Formula; Case; Theory; Remark; ¹⁷O NMR quadrupolar coupling parameter C_Q [MHz]
melt-quenched amorphous InGaZnO4 (quench rate 3 K/ps); "O atom (bonded to 2 In, 1 Ga and 1 Zn; 3.07 Å from the defect) at an O vacancy holding one H (charge -1; as H on metal; the missing O was bonded to 2 In, 1 Ga and 1 Zn; nearest metals In at 1.3 Å, In at 2.1 Å, Ga at 2.3 Å, Zn at 2.7 Å and Ga at 3.4 Å)"; HSE06 on r2SCAN geometries; "such values missed their lab check; a learned potential made the glass; metals trap two of the electrons, and in HSE06 such forms are almost never as stable as charge +1"; -3.08